Simulation summary

crystal  space group  case  theory  remark  result
AgSbSe  Pnma  +0.8% uniaxial strain along [001]  HSE06  -  longest distance from Sb to its first shell of neighbours 2.887 Å
Zr₂PdMn₃Al₂  P3m1, No. 156  -  HSEsol  -  density of states within about 0.2 eV of the Fermi level 0.326 states/eV per atom; spin polarisation near the Fermi level 0.16 %; largest spin moment on one atom 4.256 μB
Rh₂Al₃  I4/mmm, No. 139  -  LDA  -  density of states within about 0.2 eV of the Fermi level 0.549 states/eV per atom
Hf₄InGa  Cmmm, No. 65  -1.2% strain applied along the [010] axis  r²SCAN  -  longest distance from In to its first shell of neighbours 2.973 Å; mean transverse strain 0.484 %
Hf₂ZrW₃N₆  P-62m, No. 189  -  PBEsol  -  volume 11 Å³/atom
urea (CH₄N₂O)  P-42₁m, No. 113  -  GLLB-SC  doubtful  electron effective mass 1.08 m_e
LiMgSc8Cd2Zn4  P2/m  -  r²SCAN  -  volume 20 Å³/atom
Pt₂NiAl₃  P-4m2, No. 115  -  LAK  -  density of states within about 0.2 eV of the Fermi level 0.477 states/eV per atom